Simulation summary

wurtzite GaN co-doped with Zn (16.7% of cation sites) and Zr (16.7% of cation sites), (0001) layer biaxially strained by -2%, one Ga32Zn8Zr8N48 quasirandom cell, no configurational averaging
functional: PBEsol
remark: the same calculation in r2SCAN+rVV10 missed its lab check
ε∞ (E ⊥ c): 6.65
ion-clamped dielectric constant parallel to c: 6.93

gas-phase dissociative ionization e⁻ + GaMe(iPr) → GaMe⁺ + iPr + 2 e⁻
functional: B2GP-PLYP-D3(BJ)//ωB97X-D3(BJ)
remark: not checked against measurements
thermodynamic threshold (T = 0 K): 8.80 eV

low-density non-crystalline InGaZnO4 (mass density 5.24 g/cm³), O atom (bonded to 2 Ga and 1 Zn at 1.84 to 1.97 Å), melt-quench model no. 2, without defects
functional: r2SCAN with semicore states
remark: such values missed their lab check; a learned potential made the glass
C_Q(¹⁷O): 4.45 MHz

HfCp2Me2 adsorbed on bare Ru(0001), coverage 0.99 per nm², reacted: split into HfC11H13 (on Ru) and CH3 (on Ru), 1 Hf-C bond opened and 1 Hf-H bond formed
functional: rev-vdW-DF2
remark: the same calculation in r2SCAN+rVV10 missed its lab check; other products may be lower
reactive adsorption energy from the gas (negative if exothermic): -2.59 eV

interstitial H in amorphous In-Zn-O with an In/Zn atomic ratio of 1/3, q = +1, H attached to an O that binds Zn at 1.99 Å, 2.01 Å and 2.02 Å, with the second-nearest O 1.72 Å from H
functional: r2SCAN
remark: a learned potential made the glass; this method's wavenumbers just missed their lab check
harmonic O-H stretching frequency: 3126 cm-1
O–H bond length: 0.995 Å
Bader charge of H: 0.62 e

NiAs-type BiPt [P63/mmc, No. 194], r2SCAN-relaxed structure
functional: LAK
product of bulk resistivity and electron mean free path for current along a, with constant mean free path: 9.14 ×10⁻¹⁶ Ω m²
c-axis ρ₀λ figure of merit in the constant-mean-free-path approximation: 12.3 ×10⁻¹⁶ Ω m²
ρ×λ figure of merit (constant mean free path, from the isotropic average of the conductivity tensor): 10.0 ×10⁻¹⁶ Ω m²

the reaction OH* → H* + O* on Mo/N-terminated β-Mo2N(001)
functional: optB88-vdW//rev-vdW-DF2
remark: the same calculation in rev-vdW-DF2 missed its lab check
activation barrier relative to the adsorbed reactant: 0.82 eV

CoCl2⁺ + H + 2e⁻ channel in electron ionization of gaseous CoHCl2
functional: CCSD(T)//ωB97X-D3(BJ)
remark: not checked against measurements; spin-contaminated
thermodynamic threshold (T = 0 K): 11.85 eV

amorphous multicomponent oxide with In, Ga and Zn cations in a mole ratio of 2:1:2, Zn atom (bonded to 4 O; 3.97 Å from the defect) at interstitial H (charge +1; as a hydroxyl; nearest metals Zn at 2.4 Å, Zn at 2.5 Å, In at 2.8 Å, Ga at 3.0 Å and In at 3.1 Å)
functional: r2SCAN
remark: such values missed their lab check; a learned potential made the glass; the sign means little, as η is near 1
⁶⁷Zn quadrupole coupling C_Q (eQV_zz/h): -27.7 MHz
η (EFG): 0.91

Ge substituting for one Al atom at a depth of 2.1 Å in Al/Ni-terminated NiAl(110)
functional: rev-vdW-DF2
Ge height above the topmost atoms of the clean surface: -2.13 Å
Ge off-centering distance: 0.00 Å
Ge–Ni nearest-neighbour distance: 2.38 Å
Bader charge on Ge: 0.00 e
maximum atomic displacement d_max in the host: 0.07 Å

(100) face of bare copper, ordered monolayer of the thiol C4H10S (R-SH → RS* + ½ H2, R = butyl)
functional: optB88-vdW on rev-vdW-DF2 geometries
remark: not checked against measurements; without the metal adatoms that real thiolates bind; a small difference, which magnifies errors
reaction energy ΔE_r per molecule inserted into the monolayer (from 3.94 to 4.51 molecules/nm², negative if downhill): -1.9 eV
reaction energy ΔE_r per molecule inserted into the monolayer (from 4.51 to 5.26 molecules/nm², negative if downhill): -1.4 eV

PtSi [Pnma], off-center N on Si's site
functional: RPBE + defect scattering theory
remark: not checked against measurements; the crystal distorts easily, so it may depend on the cell; a host atom left its site as it relaxed; may depend on the cell's size
Δρ_0,avg/c in the dilute limit: 54.6 μΩ cm per at.%

RhAl [Pm-3m], (110) surface
functional: rev-vdW-DF2
remark: not checked against measurements
γ_surf: 2.0 J/m^2

cubic C [Fd-3m, No. 227], interstitial chlorine atom, -1 charge state, 1 × 10²⁰ defects per cm³, at 300 K within the relaxation time approximation, excluding scattering by free carriers
functional: r2SCAN + T-matrix and Boltzmann transport
remark: this method missed its lab check on dopants that give free carriers
upper cutoff frequency for 50% of the cumulative phonon thermal conductivity: 4.8 THz
phonon mean free path at 50% cumulative thermal conductivity: 2000 nm

an isolated pair of neutral H and Se atoms, lowest electronic state found, spin-unrestricted
functional: scalar-relativistic r2SCAN
expectation value of the total spin-squared operator S² at r = 1.2 Å: 0.75

reaction Ti(N(CH3)2)2(NH)Cl* → Ti(N(CH3)2)2(NH)* + Cl* on N/Ti-terminated TiN(100)
functional: harmonic transition-state theory on rev-vdW-DF2
remark: this method missed its lab check on barriers
log10 of the rate constant of the forward reaction in s⁻¹ at 200 °C: 2.2
log10 of the rate constant of the forward reaction in s⁻¹ at 300 °C: 4.2
log10 of the rate constant of the forward reaction in s⁻¹ at 400 °C: 5.6
log10 k_b (s⁻¹ per site, unit coverages) at 300 °C: 9.6